DFT results

| Formula | Space group | Case | Method | Remark | Result | experiment |
|---|---|---|---|---|---|---|
| tetragonal CaTi2Ir2 | I4/mmm, no. 139 | pressurized to 5 GPa | PBEsol | without LO-TO splitting | highest-frequency Γ mode without LO–TO splitting 319 cm-1 | - |
| tetragonal CsRb2KS2 | P-4m2, no. 115 | +2.4% [100] uniaxial strain | PBEsol | - | V/N 38.2 Å3/atom | - |
| tetragonal B2PAs | I-42d, no. 122 | - | r2SCAN | - | a-axis lattice constant 4.659 Å; c 9.302 Å; ρ 4.196 g/cm3; nearest-neighbor distance averaged over all atoms 1.992 Å | - |
| Ba2Nb2O7 | C2/m | +3% uniaxial strain along [010], other dimensions held | PBEsol | - | minimum optical phonon frequency ω_min at the Γ point (imaginary modes negative) 59.95 cm-1; mean high-frequency relative permittivity 3.289; isotropically averaged refractive index n(λ → ∞) 1.814 | - |
| cubic HgZn3Se4 | P-43m, no. 215 | - | DD-r²SCANH+SOC | - | computed minimum vertical band gap 1.668 eV | - |
| AuIn | Pnma | - | MACE-MPA-0 (machine-learned potential) | - | V/N 22.2 Å3/atom | - |
| Mg3Zn2O5 | R-3m | -0.8% biaxial strain in the (0001) plane | GAM | - | V/N 9.9 Å3/atom | - |
| Li5InO4 | C2/m | - | AFQMC | - | cohesive energy 4.086 eV atom⁻¹ | - |
| GaIn4N5 | I4/m | - | PBEsol | - | ΔHf 0.10 eV atom⁻¹ | - |
| orthorhombic Ir3WO8 | Immm, no. 71 | - | PBEsol | - | N(E) within ~0.4 eV of EF 0.398 states/eV per atom; spin polarization P close to the Fermi level 8.59 %; GH 87.09 GPa; polycrystalline Young's modulus (Hill) 237.4 GPa; maximum phonon frequency at Γ (simulation cell) 774.9 cm-1; maximum local spin moment 0.327 μ_B | - |
| tetragonal NaAgAl2S4 | I-4, no. 82 | - | DD-RSH-CAM | - | computed minimum vertical band gap 4.682 eV | - |
| tetragonal SrPd2SiAs | I4mm, no. 107 | - | r2SCAN | - | minimum optical phonon frequency ω_min at the Γ point (imaginary modes negative) 78.35 cm-1 | - |
| monoclinic ScCuSTe | C2/m, no. 12 | - | r2SCAN | - | CBM effective mass 0.99 m_e | - |
| monoclinic SnSi4Ge2C | Cm, no. 8 | ε_biax = -3% in the (001) plane | HSE06 | - | computed bandgap 0.00 eV | - |
| tetragonal FePt4Ni4 | I4/mmm, no. 139 | - | BLYP | - | computed bandgap 0.00 eV | - |
| tetragonal Pt5SnSi | P4/mmm, no. 123 | - | OFR2 | - | N(E) within ~0.2 eV of EF 0.154 states/eV per atom | - |
| orthorhombic Al4CO4 | Cmc2_1, no. 36 | +1.5% [001] uniaxial strain | HSE06+BSE | - | refractive index n at 589 nm with electron-hole interaction 1.910 | unstrained Al4CO4 (orthorhombic): refractive index 1.985 (at 589 nm, least principal value) |
| monoclinic Be2CdZnSe2S2 | C2, no. 5 | - | HSE06 | - | V/N 19.6 Å3/atom | - |
| tetragonal CaWS4 | I4_1/a, no. 88 | - | r2SCAN | - | ΔHf -1.09 eV atom⁻¹ | - |
| orthorhombic Al4N3Sb | Pmm2, no. 25 | - | PET-MAD-S 1.6 (machine-learned potential) | - | ΔHf -0.93 eV atom⁻¹ | - |
| trigonal ScCuSSe | P3m1, no. 156 | constrained to the LuCuSSe lattice | HSE03 | - | computed minimum vertical band gap 2.155 eV | - |
| LiScPtSi | F-43m | +2% biaxial strain in the (001) plane, other dimensions held | LDA (VWN) | - | computed minimum vertical band gap 1.510 eV | - |
| Ni2SiO4 spinel | - | ε_biax = +3% in the (111) plane | PBEsol | - | magnetic moment 0.57 μB/atom | - |
| hexagonal InAl3Te4 | P6_3mc, no. 186 | - | DD-RSH-CAM | - | computed minimum vertical band gap 2.114 eV | - |